DFT results

[PBE] rhombohedral ordered Hf₀.₂Zr₀.₈O₂ in R-3m, at a pressure of 6 GPa: CBM effective mass = 0.86 m₀